Simulation summary

Task: estimate the DFT (r2SCAN) result for Y11ScPd2Ni2 in P1 (close pair).
Answer: E(pair) − E(isolated defects) -0.072 eV

Q: What does DFT (r2SCAN) give for MnCr2V(110) in F-43m (10.0 Å film) (remark: doubtful: the run may have ended in a false, metastable or unconverged electronic or spin state)?
A: The DOS near E_F (about ±0.2 eV) is 0.658 states/eV per atom, the spin polarisation near the Fermi level is 23.91 % and the maximum site-projected spin moment is 3.689 μ_B.

Q: What does r²SCAN+SOC give for Mg4RhPd2Au in R-3m (remark: doubtful: it includes the strain energy of another functional's geometry)?
A: The formation energy per atom is -0.64 eV/atom.

Q: What does DFT (PBEsol) give for Fe2BaH6(10-11) in P6/mmm (12.3 Å film)?
A: The DOS near E_F (about ±0.2 eV) is 0.257 states/eV per atom, the spin polarisation near the Fermi level is -36.62 % and the maximum site-projected spin moment is 2.374 μ_B.

Q: What does MS2 give for substitutional Ru on the Nb site in D022 niobium trialuminide (1 in 9) (remark: doubtful: it includes the strain energy of another functional's geometry)?
A: The substitution energy is 0.72 eV.

Task: estimate the DFT (r2SCAN) result for Ga5Zn3 in R-3m (remark: doubtful).
Answer: DOS near E_F (about ±0.4 eV) 0.346 states/eV per atom

Task: estimate the PBEsol+DMFT result for substitutional Mg on the Al site in AlCoMn2 in F-43m (1 in 8).
Answer: max. long-lived d moment (PM state) 3.208 μ_B and largest instantaneous d-shell magnetic moment 3.450 μ_B

Q: What does AK13 give for Ni3PtO6 in R3?
A: The maximum site-projected spin moment is 1.552 μ_B.

Q: What does DFT (PBEsol) give for the (110) surface of Y2PdGa in Fm-3m (12.4 Å film)?
A: The DOS near E_F (about ±0.2 eV) is 0.772 states/eV per atom.

Task: estimate the optB88-vdW result for Bi substituting for Zn in ZnInGeAs3 in Cm (1 in 6).
Answer: DOS near E_F (about ±0.4 eV) 0.142 states/eV per atom

Task: estimate the TM result for a neutral F vacancy (6-fold site) in Rb2PdF5 in P4/mmm (32-atom cell).
Answer: DOS near E_F (about ±0.4 eV) 0.094 states/eV per atom

Task: estimate the DFT (PBEsol) result for Pt substituting for Ni (next to 10 Cu and 2 Ni) in Ni5Cu7 in C2/m (1 in 15) (remark: doubtful: two programs disagree under PBEsol).
Answer: M_tot per cell 0.762 μ_B

Q: What does r²SCAN+rVV10 give for a neutral Ag-on-Fe antisite in AgCuFe2O4 in P-6m2 (32-atom cell, from the pure elements) (remark: doubtful: it includes the strain energy of another functional's geometry)?
A: The E_form is 4.41 eV.

Q: What does HSE06+D3(BJ) give for a 2D sheet of SnTi2Hf2S10 in C2/m (2 layers)?
A: The EA is 5.47 eV.

Task: estimate the DFT (PBEsol) result for AlMgCa in P-62m.
Answer: formation energy per atom -0.17 eV/atom

Q: What does DFT (PBEsol) give for Pt3S4Te2 in C2/m (remark: without LO-TO splitting)?
A: The highest optical phonon frequency at Γ is 324 cm-1.

Task: estimate the DFT (r2SCAN) result for Mn2NbHf in P4/mmm.
Answer: unit-cell parameter a 3.095 angstrom and lattice constant c 6.217 angstrom

Q: What does DFT-LDA give for neutral interstitial O in monazite-type calcium sulfate (24-atom cell, from the pure elements) (remark: doubtful: it includes the strain energy of another functional's geometry)?
A: The E_form is 1.91 eV.

Task: estimate the hybrid DFT (HSE06) result for Al5N4As in Cm.
Answer: DOS near E_F (about ±0.4 eV) 0.087 states/eV per atom

Task: estimate the HSE06+D3(BJ) result for InSb5Te9 in Cm.
Answer: calculated energy separation between the highest filled and lowest empty states 0.000 eV

Task: estimate the DFT (r2SCAN) result for MnCs2F2Cl4(100) in I4/mmm (3.4 Å film).
Answer: total magnetic moment per atom 0.33 μB per atom

Q: What does vdW-DF-C09 give for Ni2PtW(100) in I-4m2 (3.6 Å film) (remark: doubtful: it includes the strain energy of another functional's geometry)?
A: The specific surface energy is 3.27 J/m2.

Q: What does hybrid DFT (HSE06) give for BiKSeTe(11-20) in R3m (8.7 Å film)?
A: The EA is 2.70 eV.

Task: estimate the PET-OMat-S (machine-learned potential) result for ScPdCu4 in F-43m.
Answer: bulk elastic modulus 127 GPa